Formula  Space group  Method  Bulk modulus [GPa]
Nb2AlLuO8  Cm  DFT (PBEsol)  159
Cd2K2SSe2  C2/m  DFT (PBEsol)  21
WTiPd4  P4/mmm  PET-OMAD-S (machine-learned potential)  197
In4P3Sb  Amm2  PET-MAD-S 1.6 (machine-learned potential)  58
PbSrNa2I6  R3  PET-OMat-S (machine-learned potential)  14
InSc2Al  Pmmm  HSE12s  77
Mg5Sr  P6/mmm  DFT (PBEsol)  31
RhKS2  P-3m1  PET-OMat-S (machine-learned potential)  66